Computed values

| Crystal | Symmetry | Theory | Average volume per atom [Å^3/atom] |
|---|---|---|---|
| Zr4Ni | I4/mmm | r2SCAN meta-GGA | 20.4 |